First-principles data

According to HSE06+SOC, p-type carriers in Ti2Sn3O10 [Cmm2] has a thermopower at 900 K for a doping level of 1e+18 cm⁻³ of 695 μV/K, a thermopower at 900 K for a doping level of 1e+19 cm⁻³ of 497 μV/K, a thermopower at 900 K for a doping level of 1e+20 cm⁻³ of 301 μV/K and a thermopower at 900 K for a doping level of 1e+21 cm⁻³ of 128 μV/K.
According to HSE06+SOC, holes in Mg6HfS8 [Fm-3m] has a thermopower at 900 K for a doping level of 1e+18 cm⁻³ of 761 μV/K, a thermopower at 900 K for a doping level of 1e+19 cm⁻³ of 563 μV/K, a thermopower at 900 K for a doping level of 1e+20 cm⁻³ of 366 μV/K and a thermopower at 900 K for a doping level of 1e+21 cm⁻³ of 179 μV/K.
At the DFT-r2SCAN level, Sr2Cu2CoO2S2 [I4/mmm] (remark: without LO-TO splitting) shows a highest optical phonon frequency at Γ of 561 cm^-1.
According to DFT-r2SCAN, La2NiPt3Si4 [P-4m2] has a plasma frequency along the a axis of 5.0 eV and a plasma energy along the c axis of 2.4 eV.
According to r²SCAN+rVV10 and r²SCAN, Ag2HgSiTe2Se2 [C2] has a C46 of 2.5 GPa.
At the DFT-r2SCAN level, Sr2Cu2ZrSe5 [C2/m] (at 300 K) shows a lattice thermal conductivity κ_L of an individual 100 nm crystallite along the a axis of 0.68 W m-1 K-1, a single-grain lattice thermal conductivity κ_l (b axis, 100 nm grain) of 1.7 W m-1 K-1 and a κ_L ∥ c (within one 100 nm grain) of 0.54 W m-1 K-1.
At the DFT-r2SCAN level, Sr2LaNbN4 [Pmn21] shows a vibrational contribution to the free energy at 50 K of 55 meV per atom, a vibrational contribution to the free energy at 100 K of 53 meV per atom, a vibrational contribution to the free energy at 200 K of 40 meV per atom, a vibrational contribution to the free energy at 298 K of 18 meV per atom, a vibrational contribution to the free energy at 600 K of -86 meV per atom and a vibrational contribution to the free energy at 1000 K of -281 meV per atom.
At the DFT-r2SCAN level, Ba2BiCmO6 [P21/c] shows a vibrational contribution to the free energy at 50 K of 45 meV per atom, a vibrational contribution to the free energy at 100 K of 41 meV per atom, a vibrational contribution to the free energy at 200 K of 25 meV per atom, a vibrational contribution to the free energy at 298 K of -1 meV per atom, a vibrational contribution to the free energy at 600 K of -120 meV per atom and a vibrational contribution to the free energy at 1000 K of -336 meV per atom.
At the DFT-r2SCAN level, YCuW2O8 [P2/c] shows a square root of the a-axis mean-square displacement of Y at 298 K of 0.102 Å, an rms vibrational amplitude of Y in the b direction at 298 K of 0.098 Å, a u_rms,∥c(Y, 298 K) of 0.085 Å, a square root of the a-axis mean-square displacement of Cu at 298 K of 0.095 Å, an rms vibrational amplitude of Cu in the b direction at 298 K of 0.163 Å and a u_rms,∥c(Cu, 298 K) of 0.104 Å.
According to r²SCAN+rVV10, WMo3Te2Se2S4 [P3m1] (temperature: 600 K) (remark: metallic, and in good metals electrons carry most of the heat; the lattice part leaves out scattering by electrons, so may be too high) has a lattice thermal conductivity (κ_l) along [100] of 29 W m-1 K-1, a b-axis lattice thermal conductivity of 29 W m-1 K-1 and a κ_L,c of 0.46 W m-1 K-1.
According to r²SCAN+rVV10 and r²SCAN, SeS2 [C2] has a C46 of 6.6 GPa.
At the DFT-r2SCAN level, CaAl2Si2O8 [P-3c1] shows a u_rms,∥c(Ca, 298 K) of 0.082 Å, a root mean square atomic displacement (Ca, ⊥ c, 298 K) of 0.087 Å, a u_rms,∥c(Al, 298 K) of 0.071 Å, a root mean square atomic displacement (Al, ⊥ c, 298 K) of 0.070 Å, a u_rms,∥c(Si, 298 K) of 0.070 Å and a root mean square atomic displacement (Si, ⊥ c, 298 K) of 0.067 Å.